DFT results

formula, case, functional, remark, result
bare monoclinic HfO2(-111), "O atom (bonded to H and O; donating an H bond to O) of intact adsorbed H2O2, coverage 0.76 per nm²", r2SCAN ΔSCF on r2SCAN+rVV10 geometries, "its lab check passed, but had no case like this; at best metastable, as a reacted form is lower; less sure, as electrons probably drifted into a level that the hole pulls down", BE(O 1s) relative to E_vac of the surface prior to adsorption (single-line experimental calibration) 538.14 eV; binding energy offset of the oxygen 1s photoemission peak from the substrate's own peak 2.66 eV; final-state (screening) contribution to the O 1s binding energy shift from the substrate line 1.18 eV
monoclinic ZrO₂(-111) hydroxylated to 4.5 bridged OH groups/nm², "surface O atom (bonded to H and Zr; accepting an H bond from N; 0.4 Å above the adsorbate-free surface's top heavy atom) beside intact adsorbed (3-aminopropyl)triethoxysilane, adsorption density 0.75 nm⁻²", PBEsol ΔSCF on r2SCAN+rVV10 geometries, "its lab check passed, but had no case like this; a bond of the surface opens", BE(O 1s) relative to E_vac of the surface prior to adsorption (single-line experimental calibration) 535.52 eV; binding energy offset of the oxygen 1s photoemission peak from the substrate's own peak 0.70 eV
OH-terminated amorphous SiO₂ (4.1 OH nm⁻²), "surface O atom (bonded to Si, and to Si of the adsorbate; 0.4 Å below the adsorbate-free surface's top heavy atom) beside the adsorbed product of the step O-H* + SiHMe(OEt)2 → O-SiHMe(OEt)* + EtOH, adsorption density 0.69 nm⁻²", HSE06 ΔSCF on r2SCAN+rVV10 geometries, "its lab check passed, but had no case like this; one small patch, and a learned potential made the glass; the surface is metastable, as it has a lower form; the product may have lower forms", BE(O 1s) relative to E_vac of the surface prior to adsorption (single-line experimental calibration) 537.89 eV; binding energy offset of the oxygen 1s photoemission peak from the substrate's own peak -0.28 eV